With r2SCAN+U, we obtain for a (0001)-oriented Ba1 Cr1 O6 Re1 surface (#149) a ΔE_H* (anion site) of -0.66 eV.